formula & symmetry & case & theory & remark & result \\
\hline
La2Pd2SiAs & P-6m2 & (11-20) surface, 10.7 Å film & r2SCAN meta-GGA & - & electronic density of states near the Fermi level (within about 0.2 eV) 0.611 states/eV per atom \\
tetragonal CrNa2O4 & No. 121 & - & HSE06 hybrid DFT & - & average electron effective mass 2.85 m_e \\
orthorhombic AgInSr3(001) surface & No. 63 & 8.5 Å thin film & GAM & doubtful: it includes the strain energy of another functional's geometry & surface formation energy 0.46 J/m² \\
monoclinic Ba2CI2N2 & No. 12 & - & HSE06 hybrid DFT & - & calculated lowest direct band-gap energy E_dir 4.797 eV; direction-averaged hole mass m_h (harmonic mean) 1.075 m_e \\